Computed values

fluorinated monoclinic HfO2(-111), with 18.3 F per nm², surface F atom (bonded to 2 Hf; 3.0 Å below the adsorbate-free surface's top heavy atom) beside intact adsorbed acetylacetone (enol), coverage 0.76 per nm² / r2SCAN+rVV10 (remark: the surface is metastable, as it has a lower form; a bond of the surface opens) / shortest F–Hf bond length: 2.06 Å / longest F–Hf bond: 2.08 Å